low-density a-InGaZnO4 model with ρ = 4.75 g·cm⁻³, In atom (bonded to 5 O; 3.74 Å from the defect) at an O vacancy holding one H (charge -1; as H on metal; the missing O was bonded to 2 In and 1 Ga; nearest metals Ga at 1.9 Å, In at 2.0 Å, In at 3.1 Å, Zn at 3.1 Å and In at 3.8 Å) by HSE06 on r2SCAN geometries (remark: such values missed their lab check, which had only other elements; a learned potential made the glass; it may ionize in a larger cell; metals trap two of the electrons, and in HSE06 such forms are almost never as stable as charge +1) => quadrupole coupling C_Q of ¹¹⁵In 127 MHz